{"formula": "ScGaO₃", "sg": "R3̄c", "xc": "MS0", "E_f [eV/atom]": -2.72}
{"formula": "PtTa₂S₃Se₃", "sg": "P3m1", "xc": "SCAN+rVV10", "E_f [eV/atom]": -0.81}
{"formula": "HgInAlTe₄", "sg": "I4̄", "xc": "optB88-vdW", "E_f [eV/atom]": -0.40}
{"formula": "Bi₄P₂Se₃", "sg": "P3̄m1", "xc": "rVV10", "E_f [eV/atom]": -0.16}
{"formula": "SnTiSi₂O₇", "sg": "C2", "xc": "PBEsol", "E_f [eV/atom]": -2.58}
{"formula": "GeSi₁₀C", "sg": "P3m1", "xc": "SOGGA", "E_f [eV/atom]": 0.18}
{"formula": "BaCuAgGeS₃Se", "sg": "P1", "xc": "PET-OMat-S (machine-learned potential)", "E_f [eV/atom]": -0.77}
{"formula": "Mg₃ZnGe₄O₁₂", "sg": "C2", "xc": "r2SCAN", "E_f [eV/atom]": -2.20}
{"formula": "K₄AgCl₅", "sg": "R3̄m", "xc": "SevenNet-l3i5 (machine-learned potential)", "E_f [eV/atom]": -1.69}
{"formula": "BaGa₄", "sg": "I4/mmm", "xc": "HSE06", "E_f [eV/atom]": -0.49}
{"formula": "Al₃NPAs", "sg": "Imm2", "xc": "PBEsol", "E_f [eV/atom]": -0.57}
{"formula": "Ti₃RuZnCd", "sg": "I4/mmm", "xc": "AM05", "remark": "doubtful: it includes the strain energy of another functional's geometry", "E_f [eV/atom]": -0.26}
{"formula": "Y₃HfZr₂P₆", "sg": "C2/m", "xc": "PBEsol", "E_f [eV/atom]": -1.56}
{"formula": "Ti₆InBi", "sg": "P6̄m2", "xc": "PBEsol", "E_f [eV/atom]": -0.17}
{"formula": "HSbS2", "sg": "C2/m", "xc": "BEEF-vdW", "E_f [eV/atom]": -0.24}
{"formula": "Mo₂CuC", "sg": "P6₃/mmc", "xc": "SevenNet-l3i5 (machine-learned potential)", "E_f [eV/atom]": 0.11}
{"formula": "YIn2GaO6", "sg": "P-6m2", "xc": "WC", "remark": "doubtful: it includes the strain energy of another functional's geometry", "E_f [eV/atom]": -2.07}
{"formula": "Mg₃HfTi₂N₆", "sg": "C2/m", "xc": "LDA", "remark": "doubtful: it includes the strain energy of another functional's geometry", "E_f [eV/atom]": -1.73}
{"formula": "LaRhAs", "sg": "P6₃/mmc", "xc": "HSE06", "E_f [eV/atom]": -1.34}
{"formula": "Ag3AsS4", "sg": "I-42m", "xc": "BEEF-vdW", "E_f [eV/atom]": -0.12}
{"formula": "SrIn₄AgPd₂", "sg": "Immm", "xc": "r2SCAN+SOC", "E_f [eV/atom]": -0.52}
{"formula": "LaZrSbO6", "sg": "P312", "xc": "LDA", "E_f [eV/atom]": -3.06}
{"formula": "CdZr₂Al", "sg": "P4/mmm", "xc": "LDA", "E_f [eV/atom]": -0.37}
{"formula": "MgCdZn₂S₄", "sg": "P4̄2m", "xc": "LDA", "E_f [eV/atom]": -0.98}